Calculated properties

PBEsol on HSE06 geometries gives a Vac_{Ge}-N_{Ge} pair in Ge (at the measured lattice, charge -2, spin 1/2, about Cs symmetry, nucleus: Ge with 3 Ge at 2.48 to 2.53 Å, with the most spin, mean of 2 alike) (remark: probably depends on the cell's size; sensitive to the k-mesh; the isotropic part lacks core polarization) an a_iso(⁷³Ge) of -130 MHz and an anisotropic ⁷³Ge hyperfine coupling constant b (A∥ = a + 2b) of -4.35 MHz.
PBEsol on HSE06 geometries predicts that Co_{i} in zinc-blende SiGe (an ordered alloy, charge +1, spin 1, about Td symmetry, nucleus: Ge with 4 Si at 2.40 to 2.44 Å and 1 Co at 2.81 Å, 2.81 Å from the atom with the most spin, mean of 6 alike) (remark: the isotropic part lacks core polarization) has an a_iso(⁷³Ge) of -3.66 MHz and an anisotropic ⁷³Ge hyperfine coupling constant b (A∥ = a + 2b) of 0.45 MHz.
DD-PBE0 on HSE06 geometries gives Y on Ge's site in alpha-quartz GeO2 in P3121 (charge +2, spin 3/2, about C1 symmetry, nucleus: Ge with 4 O at 1.74 to 1.79 Å, 1.79 Å from the atom with the most spin) (remark: a lower, rearranged state exists; a state with opposed spins is lower; the ground state is unsure; the isotropic part lacks core polarization) an a_iso(⁷³Ge) of 8.61 MHz and an anisotropic ⁷³Ge hyperfine coupling constant b (A∥ = a + 2b) of 0.18 MHz.